Simulation summary

Within r2SCAN meta-GGA, ordered Cs0.5K0.5GeSb (space group #156) (on the lattice of CsKGe2As2) is found to have a median energy of optical transitions of 3.548 eV.
CaBi2TiO6 (space group R3) was studied in DFT (PBEsol), where its median energy of optical transitions equals 5.578 eV.
SrAu2GeS4 (space group #23) was studied in evGW0@r2SCAN, where its median energy of optical transitions equals 6.330 eV.
Within B1WC, AgInTe2 (space group Pca21) is found to have a median energy of optical transitions of 3.715 eV.
InSnO3 (space group #162) (-2.4% biaxial strain in the (0001) plane) was studied in r2SCAN meta-GGA, where its median energy of optical transitions equals 6.831 eV, its E_strained − E_unstrained equals 12.21 meV atom⁻¹ and its average in-plane stress (tensile positive) equals -4.620 GPa.
Within r2SCAN meta-GGA, CuPt-ordered In0.5Ga0.5As (space group #160) is found to have a median energy of optical transitions of 3.612 eV and an energy per atom referenced to the Cmmm structure of -626.0 meV atom⁻¹.
alpha-Ga2O3 (space group R-3c) was studied in mTASK, where its median energy of optical transitions equals 12.49 eV.
Within r2SCAN meta-GGA, La2MoO6 (space group #121) (at 12 GPa) is found to have a median energy of optical transitions of 8.491 eV.
Within DFT (PBEsol), thortveitite-type scandium digermanate (space group #12) (at 6 GPa) is found to have a median energy of optical transitions of 8.776 eV.
Within HSE06 hybrid DFT, KNiO6I (space group #149) (remark: doubtful: two programs disagree under PBEsol) is found to have a median energy of optical transitions of 6.438 eV.
Pb3CdSe4 (space group #38) (at 3 GPa) was studied in TASK, where its median energy of optical transitions equals 3.905 eV.
SrGeP2O8 (space group C2/m) (+2.4% biaxial strain in the (001) plane, other dimensions held) was studied in r2SCAN meta-GGA, where its median energy of optical transitions equals 12.70 eV, its E_strained − E_unstrained equals 10.86 meV atom⁻¹ and its average in-plane stress (tensile positive) equals 6.221 GPa.